DFT results

compound & space group & case & functional & volume per atom [Å³ per atom] \\
\hline
BiLa & P4/mmm & external pressure of 1.5 GPa & r²SCAN & 32 \\